Simulation summary

Q: What does r²SCAN give for CoNi6Cu2 (P-6m2)?
A: The ΔH$_{f}$ is 0.09 eV atom⁻¹.

Task: estimate the r²SCAN result for Li$_{5}$NIBr (Imm2, #44).
Answer: E above hull 8 meV atom⁻¹, cohesive energy of the solid 2.93 eV atom⁻¹, ρ$_{calc}$ 2.82 g/cc and formation energy per atom including spin-orbit coupling -1.017 eV atom⁻¹

Q: What does r²SCAN give for FrIrO$_{3}$ (P6$_{3}$/mmc, #194)?
A: The daylight transmittance of a 10 nm film is 87 %, the bandwidth of hyperbolic dispersion is 1.64 eV and the average interband ε₂ between 800 and 2500 nm is 0.09.

Q: What does r²SCAN give for Ti$_{5}$Mn$_{4}$Au (P4/mmm, #123)?
A: The N(E$_{F}$) with SOC is 0.68 per eV per atom.